PBEsol on rescaled r2SCAN geometries predicts that a freestanding 1.7 nm (100) film of AuAl2 in Fm-3m (11 atomic planes thick, aluminum outermost on each side) (remark: not checked against measurements) has an energy ΔE above the bulk crystal at T = 0 K with Al metal as the reservoir for atoms in excess of stoichiometry of 0.217 eV per atom and a surface energy per nominal area at 0 K (excess atoms referenced to Al metal) of 1.64 J/m2.
RPBE on rescaled r2SCAN geometries gives an isolated [110] nanowire with a diameter of 0.43 nm, made of HfN in Fm-3m (4 atoms/cell, cell formula Hf2N2) (remark: not checked against measurements) an energy per atom relative to the bulk crystal at 0 K of 1.419 eV per atom and a (E − E_bulk)/A at 0 K (A the nominal surface area) of 2.08 J/m2.